DFT results

HgSe [No. 154], uniaxial [1-100] strain of -1.5% by DFT-HSE06 => calculated lowest direct bandgap 2.083 eV [experiment: unstrained HgSe (F-43m): band gap = 0.0 eV (zero-gap material)]
8H-SiC [P63mc] by DFT-HSE06 => calculated lowest direct bandgap 3.880 eV [experiment: SiC (cubic, F-43m): smallest direct gap = 6.0 eV (300 K)]
NaTlSeTe [No. 24], lattice fixed to that of NaInSeTe by MN12-SX => calculated lowest direct bandgap 1.442 eV
CsY2TlS4 [No. 187] by DFT-HSE06 => calculated lowest direct bandgap 3.500 eV